Calculated properties

Sb2Se3 (P21/m), (010) slab, slab thickness = 4.0 Å by DFT (LDA) => calculated band gap 1.5 eV; vs measured: bulk Sb2Se3 (orthorhombic, Pnma): band gap = 1.2 eV